Computed values

[r2SCAN+rVV10] hydroxylated α-cristobalite SiO2(101) (single silanols, 4.9 OH/nm²), band of the rock of CH3 bonded to N (the 2nd highest in wavenumber of 3 such; 2 modes per cell) at the reacting site before the step O-Hf(C5H5)(NMe2)2* → O-HfH(C5H5)(NMe2)* + MeN=CH2 (earlier: HfCp(NMe2)3 binds at O-H and loses NMe2 as HNMe2), simulation cell of 1.6 nm² (remark: such values missed their lab check in r2SCAN+rVV10): lower end of the band's harmonic frequency range = 1147 cm^-1, highest harmonic frequency in the band = 1159 cm^-1